Computed values

[r²SCAN+rVV10] H-capped silicon (100)-(2×1) surface, one H on each atom of the dimers, reaction PH3 → PH2* + H* (opening one of the surface's Si-Si bonds), 1.18 nm² supercell: r(P–Si) for the bond formed, product structure = 2.28 Å, r(H–Si) for the bond formed, product structure = 1.49 Å